Relaxed structures from a DFT study of the Ta vacancy at the ⟨100⟩ edge dislocation in Ta (Im-3m)

They can include metastable forms and reference structures, such as a clean host or a free molecule. Learned potentials proposed many of the starting structures, and made any amorphous part.

The defect in the perfect supercell (Ta251), relaxed in PBEsol with the first 42 atoms held:
251
Lattice="22.9729 0 0 11.4865 20.8855 0 0 0 9.2825" pbc="T T T"
Ta 11.487 2.321 0
Ta 11.487 6.962 0
Ta 9.846 9.283 0
Ta 13.127 9.283 0
Ta 21.332 11.603 0
Ta 24.614 11.603 0
Ta 22.973 13.924 0
Ta 22.973 18.565 0
Ta 11.487 0 2.321
Ta 11.487 4.641 2.321
Ta 9.846 6.962 2.321
Ta 13.127 6.962 2.321
Ta 8.205 9.283 2.321
Ta 11.487 9.283 2.321
Ta 14.768 9.283 2.321
Ta 19.691 11.603 2.321
Ta 22.973 11.603 2.321
Ta 26.255 11.603 2.321
Ta 21.332 13.924 2.321
Ta 24.614 13.924 2.321
Ta 22.973 16.244 2.321
Ta 11.487 2.321 4.641
Ta 11.487 6.962 4.641
Ta 9.846 9.283 4.641
Ta 13.127 9.283 4.641
Ta 21.332 11.603 4.641
Ta 24.614 11.603 4.641
Ta 22.973 13.924 4.641
Ta 22.973 18.565 4.641
Ta 11.487 0 6.962
Ta 11.487 4.641 6.962
Ta 9.846 6.962 6.962
Ta 13.127 6.962 6.962
Ta 8.205 9.283 6.962
Ta 11.487 9.283 6.962
Ta 14.768 9.283 6.962
Ta 19.691 11.603 6.962
Ta 22.973 11.603 6.962
Ta 26.255 11.603 6.962
Ta 21.332 13.924 6.962
Ta 24.614 13.924 6.962
Ta 22.973 16.244 6.962
Ta 3.359 -0.001 0.001
Ta 6.568 0.001 -0.001
Ta 9.84 0 0.001
Ta 13.134 0 0
Ta 16.406 -0.001 0.001
Ta 19.615 0.001 -0.001
Ta 1.549 2.188 0.001
Ta 21.418 2.193 0
Ta 4.91 2.327 0.002
Ta 8.208 2.322 0.001
Ta 18.063 2.33 -0.001
Ta 3.262 4.609 0
Ta 6.556 4.635 0
Ta 9.843 4.641 0
Ta 13.131 4.64 0
Ta 16.417 4.634 0
Ta 19.712 4.612 0
Ta 22.973 4.605 0
Ta 24.609 6.949 0.001
Ta 4.916 6.953 0
Ta 8.204 6.96 0.001
Ta 14.77 6.961 0
Ta 18.056 6.954 0
Ta 21.337 6.952 0
Ta 6.562 9.28 0
Ta 16.412 9.28 0
Ta 19.69 9.28 0
Ta 22.973 9.281 0
Ta 26.256 9.279 -0.001
Ta 8.204 11.607 0.001
Ta 11.486 11.605 0.001
Ta 14.77 11.606 0
Ta 18.048 11.607 0.001
Ta 27.898 11.606 0
Ta 9.851 13.937 0
Ta 13.123 13.934 0
Ta 16.403 13.932 0.001
Ta 19.689 13.925 0.001
Ta 26.256 13.926 -0.001
Ta 29.544 13.933 0
Ta 21.329 16.246 0
Ta 24.617 16.245 0
Ta 11.487 16.281 0
Ta 14.748 16.275 0
Ta 18.043 16.252 0
Ta 27.904 16.251 0
Ta 31.199 16.278 0
Ta 16.397 18.556 0.001
Ta 19.693 18.565 0.001
Ta 13.043 18.693 0
Ta 32.91 18.695 0
Ta 1.557 0.001 2.218
Ta 21.413 -0.002 2.216
Ta 4.909 0 2.337
Ta 8.209 0.001 2.323
Ta 14.765 -0.001 2.324
Ta 18.066 -0.001 2.336
Ta 3.254 2.3 2.311
Ta 6.554 2.315 2.318
Ta 9.846 2.323 2.323
Ta 13.13 2.322 2.322
Ta 16.418 2.314 2.317
Ta 19.717 2.303 2.308
Ta 4.911 4.63 2.321
Ta 8.197 4.639 2.323
Ta 14.777 4.639 2.321
Ta 18.062 4.63 2.321
Ta 21.325 4.642 2.306
Ta 24.62 4.639 2.304
Ta 22.973 6.95 2.324
Ta 6.559 6.959 2.318
Ta 16.413 6.959 2.319
Ta 19.692 6.957 2.318
Ta 26.252 6.955 2.319
Ta 18.05 9.283 2.32
Ta 21.334 9.278 2.318
Ta 24.613 9.277 2.317
Ta 27.895 9.282 2.32
Ta 6.564 11.605 2.321
Ta 9.847 11.608 2.317
Ta 13.126 11.609 2.317
Ta 16.409 11.604 2.321
Ta 8.207 13.931 2.32
Ta 11.485 13.935 2.325
Ta 14.766 13.93 2.319
Ta 18.045 13.927 2.319
Ta 27.9 13.927 2.318
Ta 9.839 16.246 2.305
Ta 13.136 16.245 2.307
Ta 19.683 16.246 2.322
Ta 26.263 16.248 2.321
Ta 16.398 16.256 2.321
Ta 29.549 16.256 2.32
Ta 14.742 18.584 2.31
Ta 18.041 18.571 2.318
Ta 21.331 18.563 2.323
Ta 24.615 18.563 2.322
Ta 27.905 18.572 2.317
Ta 31.204 18.583 2.309
Ta 22.97 2.369 2.378
Ta 11.489 18.515 2.38
Ta 0 0 4.641
Ta 3.246 0.003 4.641
Ta 6.554 0 4.643
Ta 9.843 0 4.642
Ta 13.131 0 4.641
Ta 16.42 0 4.64
Ta 1.653 2.295 4.641
Ta 4.906 2.314 4.642
Ta 8.194 2.32 4.641
Ta 14.78 2.32 4.642
Ta 18.067 2.313 4.641
Ta 21.317 2.296 4.641
Ta 3.269 4.634 4.642
Ta 6.558 4.638 4.642
Ta 9.844 4.639 4.642
Ta 13.13 4.639 4.64
Ta 16.415 4.638 4.641
Ta 19.704 4.633 4.64
Ta 22.972 4.65 4.64
Ta 4.919 6.954 4.642
Ta 8.2 6.959 4.641
Ta 14.773 6.959 4.642
Ta 18.055 6.954 4.641
Ta 21.329 6.97 4.641
Ta 24.616 6.969 4.64
Ta 6.563 9.282 4.642
Ta 16.41 9.282 4.641
Ta 19.692 9.282 4.641
Ta 22.974 9.285 4.642
Ta 26.255 9.282 4.641
Ta 8.205 11.604 4.642
Ta 11.486 11.601 4.641
Ta 14.767 11.604 4.641
Ta 18.049 11.603 4.642
Ta 27.897 11.603 4.641
Ta 9.844 13.917 4.642
Ta 13.131 13.916 4.642
Ta 16.404 13.932 4.641
Ta 19.686 13.927 4.641
Ta 26.26 13.927 4.642
Ta 29.54 13.932 4.641
Ta 11.488 16.236 4.643
Ta 18.045 16.248 4.642
Ta 21.33 16.247 4.642
Ta 24.616 16.246 4.641
Ta 27.902 16.248 4.641
Ta 14.756 16.253 4.643
Ta 31.19 16.252 4.641
Ta 13.142 18.591 4.642
Ta 16.393 18.573 4.642
Ta 19.68 18.566 4.641
Ta 26.266 18.566 4.642
Ta 29.554 18.572 4.641
Ta 32.807 18.59 4.642
Ta 31.214 20.883 4.642
Ta 4.908 0.001 6.946
Ta 18.065 0 6.945
Ta 22.971 2.372 6.902
Ta 11.489 18.517 6.905
Ta 8.209 0.001 6.959
Ta 14.765 0 6.959
Ta 3.256 2.304 6.974
Ta 6.555 2.314 6.966
Ta 9.845 2.322 6.96
Ta 13.129 2.323 6.959
Ta 16.419 2.315 6.964
Ta 19.718 2.303 6.973
Ta 4.911 4.63 6.963
Ta 8.197 4.638 6.961
Ta 14.777 4.64 6.961
Ta 18.062 4.63 6.962
Ta 21.324 4.641 6.976
Ta 24.621 4.64 6.978
Ta 6.56 6.959 6.964
Ta 16.414 6.959 6.964
Ta 19.694 6.957 6.964
Ta 22.974 6.951 6.958
Ta 26.252 6.955 6.963
Ta 18.051 9.282 6.962
Ta 21.333 9.277 6.965
Ta 24.613 9.278 6.965
Ta 27.896 9.281 6.963
Ta 6.565 11.604 6.963
Ta 9.847 11.609 6.966
Ta 13.126 11.608 6.965
Ta 16.409 11.604 6.962
Ta 8.208 13.931 6.963
Ta 11.487 13.936 6.959
Ta 14.767 13.93 6.965
Ta 18.046 13.927 6.964
Ta 27.901 13.927 6.965
Ta 9.84 16.247 6.979
Ta 13.135 16.245 6.976
Ta 19.683 16.247 6.962
Ta 26.263 16.247 6.96
Ta 16.398 16.256 6.962
Ta 29.549 16.256 6.962
Ta 14.742 18.584 6.974
Ta 18.042 18.573 6.965
Ta 21.331 18.563 6.96
Ta 24.614 18.563 6.959
Ta 27.906 18.571 6.964
Ta 31.205 18.585 6.973
Ta 1.56 0.003 7.067
Ta 21.416 0 7.064
Ta 14.767 2.321 9.281
Ta 26.252 18.564 9.281
Ta 29.549 18.559 9.281
